Si-N bond scission by aqueous HF in Si(NH2)2(OH)-NHSiH3 (a model cluster for Si3N4), plus 3 explicit H2O, etchant conc. 1 M, proceeding associatively by r2SCAN-D4/SMD//B3LYP-D4 (remark: this method missed its lab check; the change with temperature is unreliable; probably overstates the barrier, as another protonated group would leave first; ωB97M-V's Si-N barriers are far below those from measured etch rates) -> common logarithm of the transition-state theory (TST) rate per bond per second in 1 molar etchant at 80 °C 6.4
the aqueous cleavage of the Si-Si bond of SiH(SiH3)(OH)-SiH3 (a cluster model of silicon) by H3PO4, 3 further explicit waters, etchant at 1 mol/L, direct path with no adduct by PBE0-D3(BJ)/SMD//B3LYP-D4 (remark: this method missed its lab check; the change with temperature is unreliable) -> common logarithm of the transition-state theory (TST) rate per bond per second in 1 molar etchant at 80 °C -4.5, common logarithm of the transition-state theory (TST) rate per bond per second in 1 molar etchant at 160 °C -3.3
Ge–O bond cleavage in Ge(OH)F2-OGe(OH)3 (a cluster model of GeO2) by HF in aqueous solution, plus 3 explicit H2O, etchant conc. 1 M, proceeding associatively by ωB97M-V/C-PCM//B3LYP-D4 (remark: this method missed its lab check; the change with temperature is unreliable) -> common logarithm of the transition-state theory (TST) rate per bond per second in 1 molar etchant at 80 °C 5.2
aqueous cleavage of the B-N bond of B(OH)2-NHBH2 (a cluster model of boron nitride) by HF, plus 3 explicit H2O, etchant conc. 1 M, proceeding associatively by ωB97M-V/C-PCM//B3LYP-D4 (remark: this method missed its lab check; the change with temperature is unreliable) -> common logarithm of the transition-state theory (TST) rate per bond per second in 1 molar etchant at 80 °C 0.8
the aqueous cleavage of the Si-N bond of Si(NH2)3-NHCH3 (a cluster model of SiCN) by OH⁻, 3 further explicit waters, etchant at 1 mol/L, associative path by r2SCAN-D4/SMD//B3LYP-D4 (remark: this method missed its lab check; the change with temperature is unreliable; ωB97M-V's Si-N barriers are far below those from measured etch rates) -> common logarithm of the transition-state theory (TST) rate per bond per second in 1 molar etchant at 80 °C 0.8
the aqueous cleavage of the Si-N bond of Si(OH)3-NHSiH3 (a cluster model of silicon nitride) by water (helped by H3PO4), 3 further explicit waters, etchant at 1 mol/L, associative path by PBE0-D3(BJ)/SMD//B3LYP-D4 (remark: this method missed its lab check; the change with temperature is unreliable; ωB97M-V's Si-N barriers are far below those from measured etch rates) -> common logarithm of the transition-state theory (TST) rate per bond per second in 1 molar etchant at 80 °C 5.1, common logarithm of the transition-state theory (TST) rate per bond per second in 1 molar etchant at 160 °C 4.5
the aqueous cleavage of the Si-H bond of Si(SiH3)(OH)2-H (a cluster model of silicon) by water, 3 further explicit waters, in pure water, associative path by DLPNO-CCSD(T)/CBS//B3LYP-D4 plus ωB97M-V/SMD solvation (remark: this method missed its lab check; the change with temperature is unreliable) -> log10 of the pseudo-first-order Eyring rate constant per bond in s⁻¹ at 80 °C in pure water -4.3, log10 of the pseudo-first-order Eyring rate constant per bond in s⁻¹ at 160 °C in pure water -2.7
the aqueous cleavage of the Si-Si bond of SiH2-Si on an edge of a ten-atom cage cut from silicon and capped with H, as on a (100) face (a cluster model of silicon) by OH⁻, 3 further explicit waters, etchant at 1 mol/L, associative path by r2SCAN-D4/SMD//B3LYP-D4 (remark: this method missed its lab check; the change with temperature is unreliable) -> common logarithm of the transition-state theory (TST) rate per bond per second in 1 molar etchant at 80 °C 3.5
the aqueous oxidation of the Si-Si bond of Si(GeH3)(SiH3)(OH)-SiH3 (a cluster model of SiGe) by HO2⁻, 3 further explicit waters, etchant at 1 mol/L, multistep oxidation by LC-ωPBE-D3(BJ)/SMD//B3LYP-D4 (remark: this method missed its lab check; the change with temperature is unreliable) -> common logarithm of the transition-state theory (TST) rate per bond per second in 1 molar etchant at 80 °C 4.7
the aqueous cleavage of the B-N bond of B(OH)2-NHB(NH2)2 (a cluster model of boron nitride) by water (helped by H3PO4), 3 further explicit waters, etchant at 1 mol/L, associative path by ωB97M-V/C-PCM//B3LYP-D4 (remark: this method missed its lab check; the change with temperature is unreliable) -> common logarithm of the transition-state theory (TST) rate per bond per second in 1 molar etchant at 80 °C 4.4, common logarithm of the transition-state theory (TST) rate per bond per second in 1 molar etchant at 160 °C 4.0
rupture of the Si–N linkage upon HF2⁻ attack on Si(NH2)2F–NHSiH3 (a molecular model of silicon nitride) in aqueous media, plus 4 explicit H2O, etchant conc. 1 M, proceeding associatively by r2SCAN-D4/SMD//B3LYP-D4 (remark: this method missed its lab check; the change with temperature is unreliable; probably overstates the barrier, as another protonated group would leave first; another path, with a much lower barrier, may be taken instead; ωB97M-V's Si-N barriers are far below those from measured etch rates) -> common logarithm of the transition-state theory (TST) rate per bond per second in 1 molar etchant at 80 °C 5.7
wet-etch reaction in which aqueous NH2O⁻ breaks the Ge-Ge bond of germanium modeled as a GeH2(GeH3)-GeH3 cluster, 3 additional explicit water molecules, 1 M etchant, direct pathway without adduct formation by ωB97M-V/C-PCM//B3LYP-D4 (remark: this method missed its lab check; the change with temperature is unreliable; ωB97M-V's barriers for Ge and SiGe are far above those from measured etch rates) -> common logarithm of the transition-state theory (TST) rate per bond per second in 1 molar etchant at 80 °C -5.3